Simulation summary

Task: estimate the GW (G₀W₀@PBE) result for B1 MgS (at p = 10 GPa).
Answer: theoretical smallest direct gap 5.993 eV

Task: estimate the MACE-MPA-0 (machine-learned potential) result for Y₂ScAlO₆ (#187) ((0001) biaxial strain, ε∥ = +1%, ε⊥ = 0) (remark: without LO-TO splitting).
Answer: top optical phonon 807 cm-1

Task: estimate the PBE result for Ba₂FeNbO₆ (#123) ((001) biaxial strain, ε∥ = +3%, ε⊥ = 0) (remark: not the ground state).
Answer: net moment 0.45 μB/atom

Task: estimate the rVV10 result for FeVS₂Se₂ (#187).
Answer: energy of formation -0.58 eV/atom